Calculated properties

Calculations on an In atom (bonded to 5 O; to 6 O without the defect; 2.19 Å from the defect) at an O vacancy (charge +2; the missing O was bonded to 3 In and 1 Ga; nearest metals In at 2.2 Å, In at 2.3 Å, Ga at 2.3 Å, In at 2.7 Å and In at 3.4 Å) in amorphous phase of InGaZnO4 (270 K/ps quench) with HSE06 on r2SCAN geometries (remark: such values missed their lab check, which had only other elements; a learned potential made the glass; the structure isn't a minimum in HSE06) yield a C_Q (e²qQ/h) of ¹¹⁵In of -104 MHz.